Simulation summary

1. C5NbW4 (#38): DFT (r2SCAN) formation enthalpy -0.23 eV atom⁻¹
2. Zr2N2Se (P63/mmc), -1% biaxial strain in the (0001) plane: DFT (r2SCAN) strain energy 3.225 meV/atom, mean in-plane stress σ∥ (positive = tensile) -3.455 GPa
3. In2GaNSb2 (P3m1), +1.5% biaxial strain in the (11-20) plane: DFT (r2SCAN) (remark: doubtful: the average over energy may be far from the value at the Fermi level itself, and can even change the other way) density of states within about 0.2 eV of the Fermi energy 0.185 states/eV per atom
4. monoclinic Ga2S3 (Cc), -1.5% uniaxial strain along [010]: M11 calculated minimum direct band gap 7.835 eV; vs experiment: unstrained Ga2S3 (α, monoclinic, Cc): optical gap = 3.44 eV
5. BrCaPSr (#160), on the lattice of SrCaAsBr: DFT (r2SCAN) average nearest-neighbor distance 3.035 Å, average distance from the P site to its 6 nearest neighbors 2.957 Å
6. AgCdY2 (#123), -2.4% biaxial strain in the (001) plane: DFT (r2SCAN) volume 24.7 Å³/atom
7. GeIn2S (#166): DFT (r2SCAN) crystal density 6.166 g/cm³, average nearest-neighbor distance 2.821 Å, cell length a 3.910 Å, lattice parameter c 20.40 Å, average distance from the Ge site to its 6 nearest neighbors 2.815 Å
8. BaO5SrZn3 (#38): DFT (PBEsol) (remark: without LO-TO splitting) maximum zone-center phonon frequency (no LO-TO splitting) 605 cm^-1